{"formula": "PtSb/AlN(0001̄) contact", "xc": "r2SCAN", "energy per unit interface area [J/m^2]": 2.09}
{"formula": "interstitial Cl at the Al₀.₅Ga₀.₅As/GaAs(001) interface", "case": "1.56·10¹⁴ at./cm²", "xc": "HSE06", "ΔE (interstitial in GaAs interior minus main interface site) [eV]": 0.27, "ΔE (interface interstitial minus main interface site) [eV]": 0.00, "ΔE (interstitial in Al₀.₅Ga₀.₅As interior minus main interface site) [eV]": 0.03}
{"formula": "Nb₃Se₄(101̄0) grown on PdGa(100)", "xc": "r2SCAN+rVV10", "work of separation [J/m^2]": 1.35, "minimum interfacial distance [angstrom]": 2.61, "work function of the film minus that of the substrate [eV]": -0.90}
{"formula": "cubic LaAlO₃(110) grown on Ta(110)", "xc": "r2SCAN+rVV10", "remark": "this method missed its lab check", "out-of-plane high-frequency dielectric constant of the film": 4.51}
{"formula": "cubic CdSe(100) on a LaP(100) substrate", "xc": "r2SCAN+rVV10 with HSE06 band edges", "ΔEv (film relative to the substrate) [eV]": -0.92, "ΔEc (film relative to the substrate) [eV]": 0.40}
{"formula": "cubic BN(100) on a SrGeO₃(111̄) substrate", "xc": "r2SCAN+rVV10 with HSE06 band edges", "ΔEv (film relative to the substrate) [eV]": 2.64, "ΔEc (film relative to the substrate) [eV]": 3.17}
{"formula": "P212121 GeF2(100) on R-3c CaCO3(10-14)", "xc": "r2SCAN+rVV10 with HSE06 band edges", "ΔEv (film relative to the substrate) [eV]": 0.55, "ΔEc (film relative to the substrate) [eV]": -1.44}
{"formula": "Y₂C(0001) grown on HfMo₂(111)", "xc": "r2SCAN+rVV10", "work of separation [J/m^2]": 3.12, "minimum interfacial distance [angstrom]": 2.95, "work function of the film minus that of the substrate [eV]": -0.68}
{"formula": "a-Nb₀.₉Mg₀.₁O₂.₃₅ gate dielectric on GaN", "xc": "dielectric-dependent PBE0", "remark": "a learned potential made the glass", "calculated forbidden gap width of the dielectric [eV]": 5.462}
{"formula": "YGe/ZnO(101̄0) contact", "xc": "r2SCAN", "energy per unit interface area [J/m^2]": -2.52}
{"formula": "Au(111) on ZnO(11−20) (wurtzite structure)", "xc": "r2SCAN+rVV10", "remark": "this method failed a lab check: a work of adhesion's change between two substrates", "work of separation [J/m^2]": 0.98, "work of adhesion (limited to the metal's work of cohesion) [J/m^2]": 0.98, "θc [deg]": 102}
{"formula": "VN(100) contact on Al₅C₃N(0001)", "xc": "r2SCAN+rVV10 with HSE06 band edges", "remark": "this method failed a lab check: a barrier's change between two metals on one substrate", "electron barrier height [eV]": 0.87, "hole barrier height [eV]": 1.43}
{"formula": "NiSi₂(110) grown on VN(100)", "xc": "r2SCAN+rVV10", "work of separation [J/m^2]": 1.27, "minimum interfacial distance [angstrom]": 1.80, "work function of the film minus that of the substrate [eV]": 0.92}
{"formula": "TaTe₂(201̄) grown on NiSi₂(111)", "xc": "r2SCAN+rVV10", "work of separation [J/m^2]": 0.73, "minimum interfacial distance [angstrom]": 2.63, "work function of the film minus that of the substrate [eV]": 0.24}
{"formula": "Na₂PtO₂(011) on an AlF₃(011̄2) substrate", "xc": "r2SCAN+rVV10 with HSE06 band edges", "ΔEv (film relative to the substrate) [eV]": 9.11, "ΔEc (film relative to the substrate) [eV]": 1.55}
{"formula": "Ge/Si(111) heterojunction with C on an interfacial Ge or Si site", "case": "1.95·10¹⁴ at./cm²", "xc": "r2SCAN", "E(Si site, interior of Si) − E(main interface site) [eV]": 0.03, "energy for Si-site substitution in the sixth atomic plane of Si with respect to the main interfacial site [eV]": 0.02, "energy at the substitutional site in the third Si atomic layer relative to the main interface site [eV]": 0.02, "dopant energy on the Si lattice site in the second Si atomic layer from the interface, relative to the primary interface site [eV]": 0.00, "relative energy E_rel on a lattice site in the 1st atomic plane of Si (main interface site taken as zero) [eV]": 0.24, "relative energy E_rel on a lattice site in the 1st atomic plane of Ge (main interface site taken as zero) [eV]": 0.00}
{"formula": "TiSi/Si(110) contact, with Mg segregated at the interface", "xc": "r2SCAN", "energy per unit interface area [J/m^2]": 1.35}
{"formula": "C₄₉-TiSi₂/AlP(001) contact", "xc": "r2SCAN with HSE06 band edges", "remark": "this method failed a lab check: a barrier's change between two contacts on one III–V crystal; this method failed a lab check: a barrier's change between two nitrides or other such compounds on Si or Ge", "electron barrier height [eV]": 0.96, "hole barrier height [eV]": 1.30}
{"formula": "CaF₂(110) on a trigonal Si₃N₄(101̄0) substrate", "xc": "r2SCAN+rVV10 with HSE06 band edges", "ΔEv (film relative to the substrate) [eV]": -3.47, "ΔEc (film relative to the substrate) [eV]": -0.12}
{"formula": "a-La₀.₉Be₀.₁O₁.₄₅ gate dielectric on 4H-SiC", "xc": "dielectric-dependent PBE0", "remark": "a learned potential made the glass", "calculated forbidden gap width of the dielectric [eV]": 5.266}
{"formula": "Pd₂Si/4H-SiC(0001) contact", "xc": "r2SCAN", "energy per unit interface area [J/m^2]": 1.89}
{"formula": "In₂O₃(110) on a MgTiO₃(101̄4) substrate", "xc": "r2SCAN+rVV10 with HSE06 band edges", "ΔEv (film relative to the substrate) [eV]": 0.77, "ΔEc (film relative to the substrate) [eV]": -1.89}
{"formula": "SrTiO₃(100) on a LaN(100) substrate", "xc": "r2SCAN+rVV10 with HSE06 band edges", "ΔEv (film relative to the substrate) [eV]": -1.35, "ΔEc (film relative to the substrate) [eV]": 1.35}
{"formula": "Cl interstitial at the Y₃Si₅(0001)/Si(111) interface", "case": "1.3·10¹⁴ at./cm²", "xc": "r2SCAN", "remark": "another sort of site lies lower; a lone dopant may differ; an idealized interface; this method failed its lab check", "ΔE (interstitial in Si bulk minus main interface site) [eV]": 3.01, "ΔE (interface interstitial minus main interface site) [eV]": 0.00, "ΔE (interstitial in Y₃Si₅ interior minus main interface site) [eV]": 0.93, "relative energy (Si site in bulk-like Y₃Si₅ vs. main interface site) [eV]": -0.26}